At the DFT (PBEsol) level, a Li-on-Pd substitution (Li_Pd) (next to 4 La and 8 Pd) in LaPd₆Bi (space group P4/mmm, #123) (1/24 substitution) shows a substitution energy of 0.58 eV.

According to HSE06 hybrid DFT, Nb₂CN (space group Cmc2₁, #36) has a calculated VBM–CBM gap of 0.00 eV.

According to r2SCAN meta-GGA, the (110) surface of TiW8 (space group I4/mmm) (20.1 Å film) has an E_surf of 3.45 J/m².

According to vdW-DF-cx, the Nb₂Ru₃In (110) surface (space group P4/mmm, #123) (4.5-Å-thick slab) (remark: doubtful: it includes the strain energy of another functional's geometry) has an E_surf of 2.20 J/m².

At the r2SCAN meta-GGA level, a Pb-on-Tl substitution (Pb_Tl) in Rb₂NaTlF₆ (space group Fm3̄m, #225) (1/4 substitution) shows a length of lattice vector a of 8.830 angstrom, an average distance from the dopant site to its 6 nearest neighbors of 2.218 angstrom and an atomic volume change ΔΩ/Ω0 of 1.229 %.

According to r2SCAN meta-GGA, BeZnTe2 (space group Cm) has a hole effective mass (harmonic mean over directions) of 0.296 mₑ.

At the HSE06 hybrid DFT level, the Al₂B₂P₃Sb (112̄0) surface (space group R3m, #160) (9.1-Å-thick slab) shows an ionization potential of 5.39 eV.

At the AM05 level, La₂TeS₂ (space group Fddd, #70) shows a calculated VBM–CBM gap of 1.15 eV.

According to mBEEF, ordered Li₃As₀.₅Sb₀.₅ (space group P6̄m2, #187) has a conduction-band effective mass of 0.31 mₑ.

According to r2SCAN meta-GGA, the (11-20) surface of BaCaAs2 (space group P-6m2) (9.5 Å film) has an E_surf of 0.81 J/m².

At the HISS+SOC level, rhombohedral arsenic telluride shows a calculated widest gap in the density of states around EF of 0.399 eV and a calculated ε(lowest unoccupied) − ε(highest occupied) of 0.399 eV. When As2Te3 (amorphous) is measured, the optical gap is 0.83 eV (298 K, from (αħω)^1/2 extrapolation).

According to optB86b-vdW, the (11-20) surface of SrCaNF (space group R3m) (10.8 Å film) has an ionization potential of 2.93 eV.

At the AK13 level, In5GaP3As3 (space group Cm) shows a calculated widest gap in the density of states around EF of 1.129 eV and a calculated ε(lowest unoccupied) − ε(highest occupied) of 1.129 eV.

According to r2SCAN+SOC, MoNbAs₃ (space group C2/m, #12) has a DOS within ~0.4 eV of EF of 0.445 states/eV per atom.

According to PET-OMAD-S (machine-learned potential), CdHgZn3Te5 (space group Cm) (remark: without LO-TO splitting) has a highest optical phonon frequency at Γ of 184 cm-1.

According to DFT-LDA, a neutral B vacancy (site 5 of 7) in B7P4AsSb2 (space group Cm) (28-atom cell, from the pure elements) (remark: doubtful: it includes the strain energy of another functional's geometry) has a formation enthalpy of 1.67 eV.

At the rVV10 level, a sheet of AsP (space group P2₁/m, #11) (1L nanosheet) shows an EA of 4.15 eV.

At the DFT (PBEsol) level, the Pu₂Ni₂In (100) surface (space group P4/mbm, #127) (7.1-Å-thick slab) (remark: not the ground state) shows a calculated VBM–CBM gap of 0.00 eV.

According to DFT (PBEsol), a neutral Pt vacancy defect (Vac_Pt) (site 3 of 4) in Pt₉Pd₂Zn (space group P4/mmm, #123) (pure-element reservoirs, 48-atom supercell) has a formation enthalpy of 1.45 eV.

At the r2SCAN+D3(BJ) level, a P-on-O substitution (P_O) (site 1 of 2) in molybdenum dioxide (MoO₂) (space group R3m, #160) (1/24 substitution) shows a calculated widest gap in the density of states around EF of 0.519 eV and a calculated ε(lowest unoccupied) − ε(highest occupied) of 0.000 eV.

According to DFT (PBEsol), ordered Hf₃Co₂Si₀.₅Ge₂.₅ (space group Cm, #8) has a DOS within ~0.4 eV of EF of 0.644 states/eV per atom and a ΔE_mix vs. Cmcm Hf₃Co₂Si₃ and Cmcm Hf₃Co₂Ge₃ of -9.606 meV atom⁻¹.

At the PET-OMAD-S (machine-learned potential) level, Y2Pt6Si (space group R-3m) shows a cell volume per atom of 17.2 Å³ per atom.

At the WC level, Bi substituting for Te (next to 3 Cd and 1 Mg) in MgCd3S3Te (space group Cm) (1 in 4) (remark: doubtful) shows a M_tot per cell of 0.332 Bohr magnetons and a largest local magnetic moment (spin contribution) of 0.067 Bohr magnetons.

According to r2SCAN meta-GGA, K₂NaCrH₆ (space group Fm3̄m, #225) has a formation energy of -0.31 eV/atom.